elementary step cyclo[C(CC)CCHCCHCH]* → cyclo[C(CC)CCCCHCH]* + H* on the Ru(10$\bar{1}$1) surface
functional: harmonic transition-state theory on rev-vdW-DF2
remark: this method missed its lab check on barriers
log10 of the forward rate coefficient in s⁻¹ at 200 °C: 4.2
log10 of the forward rate coefficient in s⁻¹ at 300 °C: 5.8
log10 of the forward rate coefficient in s⁻¹ at 400 °C: 7.0
log₁₀(k_−1/s⁻¹), reverse step, per site with θ = 1 for each reacting adsorbate, T = 300 °C: 7.1

reaction Mo((CH3)3CN)2* → Mo(CH3C(CH2)(CH3)N)((CH3)3CN)* + H* on Mo(111)
functional: harmonic transition-state theory on RPBE//rev-vdW-DF2
log10 of the forward rate coefficient in s⁻¹ at 200 °C: 5.7
log10 of the forward rate coefficient in s⁻¹ at 300 °C: 7.0
log10 of the forward rate coefficient in s⁻¹ at 400 °C: 7.9
log₁₀(k_−1/s⁻¹), reverse step, per site with θ = 1 for each reacting adsorbate, T = 300 °C: 5.0